Simulation summary

BaCrO4 (Pnma), (100) surface, 13.5 Å film by HSE06 => surface energy σ 0.45 J/m^2
La₄CoBi₂ (I4/mmm), (100) slab, 5.0 Å film by SOGGA (remark: doubtful: it includes the strain energy of another functional's geometry) => surface energy σ 0.79 J/m^2
InAlPAs (Pmn2₁), (100) slab, 6.1 Å film by r2SCAN => surface energy σ 0.83 J/m^2
SrCa₅Se₆ (C2/m), (010) slab, 18.9 Å film by r²SCAN+D3(BJ) => surface energy σ 1.07 J/m^2